HfZrSe4 (C2/m), +1.5% biaxial strain in the (100) plane by PBE+D3(BJ) → cell length a 13.71 Å, cell length b 3.788 Å, c 6.548 Å, crystal density 6.508 g/cm3, average nearest-neighbor distance 2.682 Å, smallest first-neighbour distance of hafnium 2.678 Å
ScNbS4 (I-4) by MACE-MPA-0 (machine-learned potential) → compression modulus 13 GPa
ordered Ge₀.₅Si₀.₅O₂ (C2, no. 5) by DFT-LDA (remark: doubtful) → calculated direct gap Eg,dir 4.237 eV
Ni2In-type Mn₂Sn, uniaxially strained by -1% along [11̄00] by GGA-PBE → calculated VBM–CBM gap 0.00 eV
ordered Hg₀.₅Cd₀.₅Se₀.₂₅Te₀.₇₅ (Pmmm, no. 47), keeping the Pb₂Cd₂SeTe₃ lattice by r²SCAN (remark: doubtful) → D(E) averaged from about 0.2 eV below to about 0.2 eV above EF 0.431 states/eV per atom
PbZnS2 (P3m1) by PET-MAD-S 1.6 (machine-learned potential) (remark: doubtful: it relaxed to a cell whose proportions differ from the given one's by over 8%) → V/N 24.5 A^3/atom
SrPbTi2O6 (Pmm2) by SevenNet-l3i5 (machine-learned potential) → compression modulus 53 GPa
monoclinic BaBiO3 (C2/m), +2.4% biaxial strain in the (010) plane by r²SCAN → d_max from O to its first coordination shell 2.365 Å, lattice strain perpendicular to the (010) planes -1.857 %
Hf3Zr2CN4 (Immm), +3.6% biaxial strain in the (001) plane, other dimensions held by MACE-MPA-0 (machine-learned potential) → strain energy per atom 56.35 meV/atom, direction-averaged in-plane stress σip (positive for tension) 18.86 GPa
HfMnSi (Pnma) by GGA-PBEsol → calculated VBM–CBM gap 0.00 eV
Mg1 Pb1 S1 Se1 (P3m1, no. 156) by PET-MAD-S 1.6 (machine-learned potential) (remark: without LO-TO splitting) → ω_max(Γ) 255 cm^-1
Li1 Nb1 O3 (Cmcm, no. 63) by GGA-PBEsol → calculated direct gap Eg,dir 3.424 eV [lab value: Li1 Nb1 O3 (R3c): smallest direct gap = 3.9 eV (single crystal, 298 K, direct transition)]
Br1 Cl2 La1 (Pm, no. 6) by GGA-PBE → V/N 29.0 A^3/atom
O4 Se2 Ti3 (C2, no. 5) by DFT-LDA → calculated direct gap Eg,dir 1.278 eV
ordered Sc₀.₅In₀.₅N (P4/mmm, no. 123), uniaxially strained by -1% along [110] by r²SCAN → cell length a 3.226 Å, c 4.638 Å, crystal density 6.459 g/cm3, average nearest-neighbor distance 2.267 Å, smallest first-neighbour distance of scandium 2.267 Å, d_max from Sc to its first coordination shell 2.319 Å
ordered Si₀.₅Ge₀.₅ (Cm, no. 8) by PET-OMAD-S (machine-learned potential) → V/N 21.2 A^3/atom
InGaAl2O6 (R3) by MACE-MPA-0 (machine-learned potential) (remark: without LO-TO splitting) → ω_max(Γ) 670 cm^-1
Pb6 S5 Se1 (C2/m, no. 12) by r²SCAN → smallest first-neighbour distance of lead 2.962 Å, d_max from Pb to its first coordination shell 3.052 Å
zinc-blende ZnS (F-43m), -0.75% uniaxial strain along [111] by HSE06@PBE → calculated direct gap Eg,dir 3.382 eV [lab value: unstrained ZnS (sphalerite, F-43m): band gap = 3.6 eV (at Γ)]
C4 Nb1 Ti3 (R3̄m, no. 166), +1% biaxial strain parallel to (0001) by MACE-MPA-0 (machine-learned potential) → strain energy per atom 3.652 meV/atom, direction-averaged in-plane stress σip (positive for tension) 5.454 GPa
Co2 Ni1 (Cm, no. 8) by vdW-DF-cx → D(E) averaged from about 0.2 eV below to about 0.2 eV above EF 0.961 states/eV per atom, spin polarization P close to the Fermi level -68.19 %, maximum atom-resolved spin moment 1.615 μB
Cs1 I3 Mn1 (P6₃/mmc, no. 194), +1.2% [11̄00]/[0001] shear strain by GGA-PBE → average nearest-neighbor distance 3.163 Å, smallest first-neighbour distance of cesium 4.185 Å, d_max from Cs to its first coordination shell 4.338 Å
ordered In₀.₂Ga₀.₈As₀.₂Sb₀.₈ (R3m, no. 160), +0.5% biaxial strain parallel to (112̄0) by PET-MAD-S 1.6 (machine-learned potential) → V/N 29.1 A^3/atom
Cs2 F8 Mn2 Sr1 (R3̄m, no. 166) by PBE+U → V/N 21.3 A^3/atom
Sb2Se2Te (R3m), +2% biaxial strain in the (0001) plane by PBE+D3(BJ) (remark: without LO-TO splitting) → ω_max(Γ) 183 cm^-1
Al1 C2 V1 (P3m1, no. 156), uniaxially strained by -2% along [0001] by GGA-PBEsol → V/N 10.3 A^3/atom
delafossite-type CuTaN₂ by r²SCAN → calculated direct gap Eg,dir 1.007 eV
N4 Nb2 Ta1 Zr1 (Pmm2, no. 25), -2% biaxial strain parallel to (001) by GGA-PBE → D(E) averaged from about 0.2 eV below to about 0.2 eV above EF 0.327 states/eV per atom
ZnWO4 (P2/c), -1.5% uniaxial strain along [100] by GGA-PBEsol → total (electronic + ionic) dielectric constant 18.5 [lab value: unstrained ZnWO4 (P2/c): static permittivity = 16.6]
Sc4YInN6 (Pm) by GGA-PBEsol → compression modulus 196 GPa
ordered PbHf₀.₅Zr₀.₅O₃ (P4mm, no. 99), -1.6% biaxial strain parallel to (110) by HSE06@PBE → calculated VBM–CBM gap 3.18 eV
ordered Ba₀.₅Sr₀.₅TiO₃ (I4mm, no. 107) by GGA-PBEsol → cell length a 5.557 Å, c 7.933 Å, crystal density 5.649 g/cm3, average nearest-neighbor distance 2.083 Å, smallest first-neighbour distance of barium 2.754 Å, d_max from Ba to its first coordination shell 2.830 Å